DFT results

GaAl6BN8 (P-4m2), (001) in-plane biaxial strain of -1%
functional: DFT (PBEsol)
atomic volume: 9.8 Å3/atom

L12 Pt3Ag (Pm-3m), uniaxial [110] strain of +2%, laterally clamped
functional: optB88-vdW
remark: without LO-TO splitting
top zone-centre optical mode: 188 cm⁻¹

CaAuAs (P63mc)
functional: DFT (PBEsol)
formation energy from the elements: -0.89 eV atom⁻¹

LaGaF6 (R-3)
functional: SevenNet-l3i5 (machine-learned potential)
remark: doubtful
elastic stiffness constant C44: 60.45 GPa
Poisson's ratio (Hill): 0.346
speed of sound (longitudinal, polycrystalline): 5.934 km/s
polycrystalline transverse sound velocity: 2.878 km/s
Debye temperature (elastic): 359.6 K

In4Al2As3Sb3 (P3m1)
functional: r2SCAN meta-GGA
lattice parameter along the a axis: 4.360 Å
lattice parameter c: 21.72 Å
mass per unit volume: 5.124 g/cc
average nearest-neighbor distance ⟨dNN⟩: 2.657 Å

Sc6Al2O (Fm-3m)
functional: rev-vdW-DF2
formation energy from the elements: -0.97 eV atom⁻¹

Sc2Co3Ga (R-3m)
functional: r2SCAN meta-GGA
softest optical mode frequency at q = 0 (negative if unstable): 85.54 cm⁻¹

Al5N3As2 (R3m), keeping the Ga5N3As2 lattice
functional: mTASK
N(E) within ~0.2 eV of EF: 0.078 states/eV per atom